Q: What does LDA give for MnP-type platinum silicide?
A: The density of states within about 0.2 eV of the Fermi energy is 0.234 states/eV per atom.

Task: estimate the HSE result for CoPt₂NiSi₂ (cobalt platinum nickel silicide) (space group R3m, no. 160).
Answer: enthalpy of formation -0.49 eV per atom

Q: What does HISS give for MgPb₂SnS₄ (magnesium lead tin sulfide) (space group P2/m, no. 10) (-1.2% uniaxial strain along [100])?
A: The computed lowest direct band-gap energy E_dir is 0.181 eV.

Task: estimate the GGA-PBEsol result for the Pt-Cu compound PtCu (space group P4/mmm, no. 123) (on the lattice of PtPd).
Answer: density of states within about 0.2 eV of the Fermi energy 1.091 states/eV per atom, mean Fermi velocity ⟨vF⟩ 3.525 10⁵ m/s, isotropically averaged Drude plasma energy 6.267 eV, bare in-plane plasma frequency ωp,ab 6.745 eV, c-axis Drude plasma frequency 5.178 eV and product of resistivity and electron mean free path, averaged over directions 7.394 10⁻¹⁶ Ω m²

Task: estimate the PET-OMat-S (machine-learned potential) result for BaLaPd₂P₂ (barium lanthanum palladium phosphide) (space group P3̄m1, no. 164).
Answer: enthalpy of formation -1.15 eV per atom

Task: estimate the AM05 result for MgGa3 (space group P4/mmm).
Answer: density of states within about 0.2 eV of the Fermi energy 0.350 states/eV per atom and mean Fermi velocity ⟨vF⟩ 12.72 10⁵ m/s

Task: estimate the rVV10 result for Al₂HfN₂ (aluminum hafnium nitride) (space group R3̄m, no. 166).
Answer: B0 172 GPa

Task: estimate the GGA-PBEsol result for Sc4Nb4SnGe3 (space group I4mm).
Answer: density of states within about 0.4 eV of the Fermi energy 0.779 states/eV per atom and highest phonon frequency at q = 0 for the cell used in the calculation 267.1 cm^-1

Task: estimate the optB88-vdW result for Ba₂CuSe₃ (barium copper selenide) (space group Immm, no. 71).
Answer: enthalpy of formation -1.54 eV per atom

Task: estimate the rVV10 result for GePb₁₀C (space group P3m1, no. 156).
Answer: density of states within about 0.4 eV of the Fermi energy 0.442 states/eV per atom

Q: What does SCAN give for the Zr-Mn compound ZrMn₂ (space group I4/mmm, no. 139) (on the lattice of VMn2)?
A: The density of states within about 0.2 eV of the Fermi energy is 0.816 states/eV per atom and the mean Fermi velocity ⟨vF⟩ is 3.377 10⁵ m/s.

Task: estimate the r²SCAN result for ordered Ge₀.₅Si₀.₅O₂ (space group Cmmm, no. 65) (+1.6% biaxial strain in the (010) plane, other dimensions held).
Answer: computed lowest direct band-gap energy E_dir 3.504 eV